First-principles data

4H-SiC:O (P63mc, [O] = 3.0×10²¹ cm⁻³, 6.25% of Si sites), periodic array of neutral dopants, site beside 4 C (quasi-cubic), at the undoped r2SCAN lattice, second-lowest competing form, moved to the site beside 4 C (hexagonal), site symmetry 3m | r2SCAN meta-GGA (remark: not checked against measurements) | energy relative to the preferred form with site symmetry m: 1.12 eV | mean O nearest-neighbour bond length: 2.087 Å | minimum nearest-neighbor bond length d$_{min}$ of O: 1.445 Å | length of the longest bond between oxygen and its nearest neighbours: 2.301 Å | O off-centering distance: 0.40 Å